Calculated properties

Formula  Symmetry  System  Method  Remark  Formation enthalpy [eV]
tetragonal ScIrCoB2  I-4m2  neutral antisite Ir on the Co sublattice, vs. pure elements, 25 atoms/cell  DFT-HSE06  doubtful: it includes the strain energy of another functional's geometry  -0.79
rhombohedral AgAl7  R-3m  neutral interstitial H atom, supercell size: 32 atoms, chemical potential limit: Ag-rich  mBEEF  doubtful: it includes the strain energy of another functional's geometry  0.82
Ca3MgO4  P4/mmm  neutral O vacancy (next to 2 Ca and 4 Mg), 32-atom cell, from the pure elements  MACE-MPA-0 (machine-learned potential)  -  6.05
monoclinic SrIrZnO5  C2/c  neutral antisite Sr on the Zn sublattice, vs. pure elements, 32 atoms/cell  DFT-HSE06  doubtful: it includes the strain energy of another functional's geometry  -1.05
monoclinic Bi2InO4F  C2/m  neutral O interstitial, vs. pure elements, 24 atoms/cell  r2SCAN+D4  -  1.93
tetragonal ZrMnGa5  P4/mmm  neutral Mn vacancy, vs. pure elements, 28 atoms/cell  MACE-MPA-0 (machine-learned potential)  -  0.12
CsRbAuP  Ama2  neutral Cs interstitial, 32-atom cell, from the pure elements  DFT-r2SCAN  doubtful  2.13
monoclinic HfZr6N7  C2/m  neutral N vacancy (site 4 of 4), vs. pure elements, 28 atoms/cell  PET-OMAD-S (machine-learned potential)  -  3.13
cubic Ti6PdAu  Pm-3  neutral Pd vacancy, vs. pure elements, 32 atoms/cell  AM05  doubtful: it includes the strain energy of another functional's geometry  4.22
hexagonal ZrTa2AlC2  P63/mmc  neutral Al vacancy, vs. pure elements, 48 atoms/cell  DFT-PBEsol  -  3.49
tetragonal FeCo2PdNi4  P-4m2  neutral Ni vacancy (next to 4 Co, 2 Fe, 4 Ni and 2 Pd), vs. pure elements, 32 atoms/cell  DFT-r2SCAN  -  1.49
tetragonal LaZnSi  I-4m2  neutral Zn vacancy, vs. pure elements, 30 atoms/cell  DFT-PBEsol  -  1.47